Calculated properties

Task: estimate the r2SCAN result for rhombohedral TiBaO3 (under biaxial strain of +3% in the (10-10) plane) (remark: doubtful: two programs disagree under PBEsol).
Answer: shortest distance from Ba to its first shell of neighbours 2.785 Å